Simulation summary

According to HSE06, Mg_Ga near the a-Al2O3/a-InGaZnO4 interface (2.3 Å into the amorphous InGaZnO4 from interface 1) (remark: one site in one model; shallow levels aren't counted; includes a wider rearrangement of the stack) has a stable charge state at the VBM of amorphous InGaZnO4 of 1 e and a stable defect charge for the Fermi level at the bottom of the conduction band of amorphous InGaZnO4 of -1 e.